- orthorhombic Ge2 Y1 (space group #65): r2SCAN meta-GGA reflectance (450 nm) 47 %, reflectance (550 nm) 47 %, reflectance (633 nm) 56 %, reflectance (650 nm) 57 %
- SrCaLaBiO6 (space group Pc): r2SCAN shifted to the HSE06 gap refractive index at long wavelengths 1.99, electronic permittivity 3.98, refractive index at 589 nm 2.04, birefringence at long wavelengths 0.031, birefringence at 589 nm 0.033, Abbe number 26
- cubic Ru7 Sb6 Yb4 (space group #229): r2SCAN meta-GGA mean Bader basin volume (Yb) 14.5 Å³, mean Bader basin volume (Ru) 19.2 Å³, mean Bader basin volume (Sb) 22.2 Å³
- rhombohedral Br6 Ca1 K2 Mn1 (space group #148): r2SCAN+U+rVV10 formation energy -1.85 eV per atom